r2SCAN+rVV10 predicts that La2SbN (Cmce) has an E_form of -1.6 eV/atom.

r2SCAN+rVV10 predicts that alpha-gallium germanium telluride has an E_form of -0.3 eV/atom.

r2SCAN predicts that C15 HfFe₂ has an E_form of -0.3 eV/atom.

r2SCAN predicts that orthorhombic Tl₃NbO₄ (Imm2) has an E_form of -1.7 eV/atom.

r2SCAN predicts that trigonal LiCeCu₂As₂ (P3̄m1) has an E_form of -0.8 eV/atom.

r2SCAN predicts that orthorhombic PtSnTe (Pca2₁) has an E_form of -0.6 eV/atom.

optB86b-vdW gives monoclinic As₄Te₃Se₃ (Cm) an E_form of -0.1 eV/atom.

PBEsol predicts that A15 trichromium silicide has an E_form of -0.4 eV/atom. When it is measured, the formation enthalpy is -140 kJ/mol (298 K).